Calculated properties

DFT (r2SCAN) predicts that NbCo2Al5 [I4/mmm] (remark: doubtful: it includes the strain energy of another functional's geometry) has a ΔE_f of -0.50 eV atom⁻¹.

DFT-PBEsol predicts that NbCs₂Br₆ [C2/m] has a ΔE_f of -1.50 eV atom⁻¹.

hybrid DFT (HSE06) predicts that ordered Ba₀.₇₅Sr₀.₂₅O [Amm2] has a ΔE_f of -2.57 eV atom⁻¹.

r2SCAN+rVV10 gives C₆H₁₂N₃OP [R3m] a ΔE_f of -0.21 eV atom⁻¹.